First-principles data

amorphous InGaZnO4, O atom (bonded to 1 Ga and 3 Zn; 3.65 Å from the defect) at interstitial H (charge +1; as a hydroxyl; nearest metals In at 2.5 Å, In at 2.7 Å, In at 2.7 Å, Ga at 2.7 Å and Ga at 2.8 Å) by r2SCAN meta-GGA (remark: such values missed their lab check; a learned potential made the glass; the sign means little, as η is near 1) -> ¹⁷O QCC (C_Q) -3.61 MHz, η_Q 0.93